First-principles data

gaseous SbCl3(thf)⁻, doublet, in loosely held pieces, anion of: trichloro(tetrahydrofuran)antimony by ωB97X-D3(BJ) -> Hirshfeld charge on the Sb atom 0.25 e, least positive Hirshfeld charge on one Cl atom -0.43 e, most positive Hirshfeld charge on one Cl atom -0.24 e, Hirshfeld spin population on the Sb atom 0.78, lowest Hirshfeld spin population on one Cl atom 0.05, highest Hirshfeld spin population on one Cl atom 0.06